tetragonal Ti₂Ni(1 0 0) slab [I4/mmm, No. 139], 13.4 Å thick by r2SCAN → average nearest-neighbor distance 2.522 angstrom, distance between the top and bottom atomic planes of the slab 11.88 angstrom, minimum nearest-neighbour distance 2.432 angstrom
Y6RuSb2 [P-62m], (10-10) surface, 7.0 Å film by r2SCAN → average nearest-neighbor distance 2.956 angstrom, distance between the top and bottom atomic planes of the slab 5.343 angstrom, minimum nearest-neighbour distance 2.845 angstrom
monoclinic Ca₂Pd₂Bi(1 0 0) slab [C2/c, No. 15], 9.7 Å thick by r2SCAN → average nearest-neighbor distance 2.768 angstrom, distance between the top and bottom atomic planes of the slab 7.729 angstrom, minimum nearest-neighbour distance 2.671 angstrom
rhombohedral Mn₂Fe₂Co(0001) slab [R3̄m, No. 166], 9.9 Å thick by PBEsol → average nearest-neighbor distance 2.344 angstrom, distance between the top and bottom atomic planes of the slab 7.746 angstrom, minimum nearest-neighbour distance 2.325 angstrom
orthorhombic La₄GeP₂(0 1 0) slab [Cmcm, No. 63], 13.7 Å thick by r2SCAN → average nearest-neighbor distance 2.877 angstrom, distance between the top and bottom atomic planes of the slab 12.77 angstrom, minimum nearest-neighbour distance 2.712 angstrom
tetragonal Ag₄Sn(1 0 1) slab [I4/m, No. 87], 7.1 Å thick by r2SCAN → average nearest-neighbor distance 2.775 angstrom, distance between the top and bottom atomic planes of the slab 5.913 angstrom, minimum nearest-neighbour distance 2.727 angstrom
tetragonal Pb₅SSe₃Te(1 0 0) slab [I4mm, No. 107], 4.3 Å thick by HSE06 → average nearest-neighbor distance 2.836 angstrom, distance between the top and bottom atomic planes of the slab 3.555 angstrom, minimum nearest-neighbour distance 2.731 angstrom
lacunar spinel V₄GeSe₈(0 0 1) slab, 10.0 Å thick by PBEsol → average nearest-neighbor distance 2.408 angstrom, distance between the top and bottom atomic planes of the slab 7.900 angstrom, minimum nearest-neighbour distance 2.348 angstrom
RuPdO₄, (010) thin film, ~10 Å thick ({110} of the parent tetragonal lattice), outermost O replaced by S by PBEsol → average nearest-neighbor distance 1.986 angstrom, thickness t measured between outermost atomic centres 9.934 angstrom, minimum distance d_min from a substitution site to any atom in the rest of the slab 2.253 angstrom
hexagonal dimagnesium silicide(101̄0) slab [P6̄2m, No. 189], 6.1 Å thick by r2SCAN → average nearest-neighbor distance 2.660 angstrom, distance between the top and bottom atomic planes of the slab 4.527 angstrom, minimum nearest-neighbour distance 2.610 angstrom
tetragonal CaHfIr(1 0 0) slab [P4/nmm, No. 129], 9.0 Å thick by r2SCAN → average nearest-neighbor distance 2.701 angstrom, distance between the top and bottom atomic planes of the slab 6.771 angstrom, minimum nearest-neighbour distance 2.490 angstrom
Rb2AgRhCl6, (10-10) film, about 12 Å thick (on the ordered crystal's own axes), with Na for the outermost Rb by PBEsol → average nearest-neighbor distance 2.494 angstrom, thickness t measured between outermost atomic centres 9.595 angstrom, minimum distance d_min from a substitution site to any atom in the rest of the slab 2.750 angstrom
Fe₂PtAu, (110) thin film, roughly 8 Å in thickness, outermost Au sites occupied by Cu by PBEsol → average nearest-neighbor distance 2.571 angstrom, thickness t measured between outermost atomic centres 5.602 angstrom, minimum distance d_min from a substitution site to any atom in the rest of the slab 2.579 angstrom
monoclinic FrAlPo₂(0 0 1) slab [C2/c, No. 15], 12.3 Å thick by HSE06 → average nearest-neighbor distance 3.000 angstrom, distance between the top and bottom atomic planes of the slab 11.15 angstrom, minimum nearest-neighbour distance 2.530 angstrom
orthorhombic Ta₂SnSe₄(1 0 0) slab [Imm2, No. 44], 5.1 Å thick by r2SCAN → average nearest-neighbor distance 2.587 angstrom, distance between the top and bottom atomic planes of the slab 3.880 angstrom, minimum nearest-neighbour distance 2.509 angstrom
orthorhombic Mo₂Co₃Si₄(0 1 0) slab [Imm2, No. 44], 11.6 Å thick by r2SCAN → average nearest-neighbor distance 2.292 angstrom, distance between the top and bottom atomic planes of the slab 9.690 angstrom, minimum nearest-neighbour distance 2.198 angstrom
monoclinic Ca₃Zn₂Ge₄(0 1 0) slab [C2/m, No. 12], 4.2 Å thick by r2SCAN → average nearest-neighbor distance 2.673 angstrom, distance between the top and bottom atomic planes of the slab 2.288 angstrom, minimum nearest-neighbour distance 2.497 angstrom
orthorhombic Sc₂SbS(0 0 1) slab [Pnma, No. 62], 13.1 Å thick by r2SCAN → average nearest-neighbor distance 2.577 angstrom, distance between the top and bottom atomic planes of the slab 12.20 angstrom, minimum nearest-neighbour distance 2.372 angstrom
Au₄InGa₂, (101̄1) thin film, around 11 Å in thickness, indices relative to the ordered structure's axes, outermost Ga exchanged for Sn by PBEsol → average nearest-neighbor distance 2.627 angstrom, thickness t measured between outermost atomic centres 10.09 angstrom, minimum distance d_min from a substitution site to any atom in the rest of the slab 2.703 angstrom
orthorhombic Hf₆CN₅(0 1 0) slab [Cmmm, No. 65], 6.8 Å thick by r2SCAN → average nearest-neighbor distance 2.210 angstrom, distance between the top and bottom atomic planes of the slab 4.714 angstrom, minimum nearest-neighbour distance 2.126 angstrom
rhombohedral Ti₃CrN₄(112̄0) slab [R3̄m, No. 166], 4.5 Å thick by PBEsol → average nearest-neighbor distance 1.996 angstrom, distance between the top and bottom atomic planes of the slab 2.935 angstrom, minimum nearest-neighbour distance 1.929 angstrom
orthorhombic La₂IrPd(0 1 0) slab [Amm2, No. 38], 7.9 Å thick by r2SCAN → average nearest-neighbor distance 2.810 angstrom, distance between the top and bottom atomic planes of the slab 6.201 angstrom, minimum nearest-neighbour distance 2.577 angstrom
orthorhombic W₇Ag(0 1 0) slab [Cmmm, No. 65], 11.1 Å thick by r2SCAN → average nearest-neighbor distance 2.678 angstrom, distance between the top and bottom atomic planes of the slab 9.215 angstrom, minimum nearest-neighbour distance 2.580 angstrom
monoclinic In₄GaPSb₄(0 1 0) slab [Cm, No. 8], 8.9 Å thick by r2SCAN → average nearest-neighbor distance 2.644 angstrom, distance between the top and bottom atomic planes of the slab 7.601 angstrom, minimum nearest-neighbour distance 2.527 angstrom